Calculated properties

Crystal  Space group  System  Method  Remark  Result
amorphous SiO2 with 4.1 OH per nm²  -  etch step (*O)2SiF(OH) + HF(g) + NH3(g) → (*O)2SiF2 + H2O(g) + NH3(g) (HF replacing OH, with NH3 as the proton's relay), at a site where one Si atom starts bonded to F at 1.59, O at 1.59, O at 1.61, O at 1.63 Å, 1.45 nm² cell  ωB97M-V//r2SCAN+rVV10  not checked against measurements; one patch of a glass that a learned potential made; one site of one small amorphous model; the reference surface relaxed to a lower form; the surface is metastable, as it has a lower form  ΔE_rxn (separated reactants → separated products) -0.27 eV
monoclinic hafnium dioxide  P21/c  niobium–nitrogen complex (Nb_Hf–N_i), charge +1, spin 1/2, about C1 symmetry, nucleus: O with 2 Hf at 2.06 Å and 1 Nb at 2.10 Å, 2.6 Å from the atom with the most spin  HSE06  this charge is never the stable one  isotropic ¹⁷O hyperfine constant A_iso -7.66 MHz; uniaxial hyperfine constant b of the oxygen-17 nucleus (A∥ = a + 2b) -4.65 MHz; ¹⁷O quadrupole coupling constant -1.63 MHz; asymmetry parameter η 0.85; N↑ − N↓ in the atom's Voronoi cell 0.025 electrons; PAW-sphere s spin population of the atom 0.001 electrons